According to r²SCAN, Cu2SnSiS4 (space group I-42m) (lattice parameters set to Cu2CoSiS4 values) (remark: without LO-TO splitting) has an ω_max(Γ) of 577 cm⁻¹.

According to HSE06, ZrSiC2 (space group P3m1) has a theoretical minimum direct band gap of 1.474 eV.

At the PET-MAD-S 1.6+D3(BJ) (machine-learned potential) level, Cs2BaH4 (space group I4/mmm) shows a K0 of 13 GPa.

According to r2SCAN+D3(BJ)-ATM, In3Ga2AlP6 (space group C222) (lattice parameters set to In3Ga2AlAs6 values) has a theoretical minimum direct band gap of 1.032 eV.

At the r²SCAN level, Ga3AlAs3Sb (space group R3m) (+2.4% shear strain between [0001] and [1-100]) shows an elastic strain energy of 1.667 meV per atom and a shearing stress (τ) of 0.922 GPa.

According to PET-OMAD-S (machine-learned potential), VRe (space group Pm-3m) has a cell volume per atom of 13.6 Å3/atom.

At the SevenNet-0+D3(BJ) (machine-learned potential) level, Bi3SbS3Te3 (space group Pm) (-2.4% strain along [010], no Poisson relaxation) shows a lowest zone-center optical phonon frequency (negative if imaginary) of 26.36 cm⁻¹.

At the TASK level, ScInO2 (space group P6_3/mmc) shows a harmonic mean of the directional hole effective masses of 0.278 m_e.

At the vdW-DF2 level, Li2TaNbO6 (space group Amm2) (biaxially strained by +1% in the (001) plane) shows an elastic strain energy of 1.174 meV per atom and a mean biaxial stress (tension positive) of 1.295 GPa.

According to PBEsol, Co3Ag3O4 (space group R-3m) (remark: not the ground state; doubtful) has a lowest zone-center optical phonon frequency (negative if imaginary) of -90.50 cm⁻¹.

According to MS-B86bl, LiNbS3 (space group R3c) has a cell volume per atom of 20.0 Å3/atom.

At the RPA@r2SCAN level, HfRhCuSi2 (space group I-4m2) shows a ΔEf of -0.59 eV atom⁻¹.

At the PBEsol level, Ga4AlSb5 (space group I-4) shows an electron effective mass m* of 0.02 m_e.

According to PBEsol+SOC, CdHg2SeTe2 (space group I-4m2) has a C44 of 19.36 GPa, a Poisson's ratio from the Hill-averaged bulk and shear moduli of 0.359, a polycrystalline P-wave velocity of 2.955 km/s, a polycrystalline shear wave velocity of 1.385 km/s and a Debye temperature from elastic wave velocities of 145.8 K.

At the r²SCAN level, WAl5 (space group R32) (+3.6% uniaxial strain along [1-100], other dimensions held) shows a lowest zone-center optical phonon frequency (negative if imaginary) of 145.7 cm⁻¹.

At the OFR2 level, TiCuPt (space group P6_3/mmc) (remark: doubtful: it includes the strain energy of another functional's geometry) shows a ΔEf of -0.58 eV atom⁻¹.

According to r2SCAN+D3(BJ), KNa2SbO4 (space group I-42m) (lattice parameters set to RbNa2SbO4 values) has a lowest zone-center optical phonon frequency (negative if imaginary) of 106.2 cm⁻¹, a relative permittivity εr (electronic contribution, averaged over directions) of 2.665, a long-wavelength index of refraction (isotropic average) of 1.633 and a birefringence (ne − no) of 0.013.

According to RPA@r2SCAN, CeSnO4 (space group P4/mmm) ((1,1) superlattice) has a ΔEf of -2.54 eV atom⁻¹.

According to HSE06, CaZn2P (space group Cm) (lattice parameters set to CaAu2P values) has a D(E) averaged from about 0.2 eV below to about 0.2 eV above EF of 0.324 states/eV per atom and an average Fermi velocity of 6.170 10⁵ m/s.

At the PET-OMat-S (machine-learned potential) level, Sr4Ir4TlCdSi2 (space group I4mm) shows a C44 of 22.00 GPa, a Poisson's ratio from the Hill-averaged bulk and shear moduli of 0.227, a polycrystalline P-wave velocity of 3.254 km/s, a polycrystalline shear wave velocity of 1.933 km/s and a Debye temperature from elastic wave velocities of 218.8 K.

At the PBEsol level, ScHfAu2 (space group Fm-3m) shows a D(E) averaged from about 0.2 eV below to about 0.2 eV above EF of 0.950 states/eV per atom, an average Fermi velocity of 4.203 10⁵ m/s, a Voigt–Reuss–Hill shear modulus of 31.72 GPa, a Young's modulus (Voigt–Reuss–Hill average) of 88.41 GPa, a free-carrier plasma energy averaged over all directions of 5.341 eV and a ρ0λ averaged over transport directions of 8.393 10⁻¹⁶ Ω m².

According to MACE-MPA-0 (machine-learned potential), PdPt3Ag2S6 (space group C2/m) has a frequency of the highest optical mode at Γ in the computed cell of 330.6 cm⁻¹ and a mixing energy relative to Pd2AgS3 and Pt2AgS3 in the P-3m1 structure of -8.061 meV per atom.

According to r²SCAN, MoZn3Ga3 (space group R-3m) (remark: doubtful: the k-mesh, or the interpolation on it, may be too coarse) has an electron-phonon resistivity at 300 K of 49.1 μΩ-cm.

At the LAK level, MgPd2In (space group Fm-3m) shows a theoretical band gap Eg of 0.00 eV.

At the r2SCAN+rVV10 level, Zr5Al (space group Cmmm) shows a D(E) averaged from about 0.4 eV below to about 0.4 eV above EF of 1.020 states/eV per atom.

At the TASK level, CaMg2S3 (space group Immm) (remark: doubtful) shows an electron effective mass m* of 0.44 m_e.

According to LDA, HfAuIn (space group F-43m) has a cell volume per atom of 21.0 Å3/atom.

According to PET-OMAD-S (machine-learned potential), VCu (space group Cmmm) has a cell volume per atom of 12.3 Å3/atom.

According to HSE06, Mg2Cd2HgTe5 (space group R3m) (under biaxial strain of -3.6% in the (0001) plane, other dimensions fixed) has a theoretical band gap Eg of 1.49 eV.

According to SevenNet-l3i5 (machine-learned potential), Ca2Cu4Te3Se (space group Cm) (at 1.5 gigapascals) has a lowest zone-center optical phonon frequency (negative if imaginary) of 30.81 cm⁻¹.

According to r²SCAN, V2Co3Al (space group P4/mmm) has a crystal density of 7.125 g/cm³, an average nearest-neighbour interatomic distance of 2.468 Å, an a of 2.875 Å, a c-axis lattice parameter of 8.619 Å and an average Co-site bond length (14 nearest neighbors) of 2.655 Å.

According to HSE06, Ta2Cr3Mn (space group R-3m) has a theoretical band gap Eg of 0.00 eV.